DFT results

r2SCAN run on NaBa4CuO4(CO3)2 [I-42m] finished: electrons per atom (filled shells, O 2p) = 5.0, band centre from the valence band top (filled shells, O 2p) = -2.88 eV
r2SCAN run on cubic Sc₄RhGa₁₂ [Im3̄m, cubic] finished: electrons per atom (filled shells, Sc 3d) = 2.0, band centre from the Fermi level (filled shells, Sc 3d) = -2.12 eV, electrons per atom (filled shells, Rh 4d) = 8.4, band centre from the Fermi level (filled shells, Rh 4d) = -2.98 eV, electrons per atom (filled shells, Ga 4s) = 1.1, band centre from the Fermi level (filled shells, Ga 4s) = -6.51 eV